Calculated properties

* Nb3 Ru1 Zr1 [R3m]: r2SCAN volume 17.6 Å³ per atom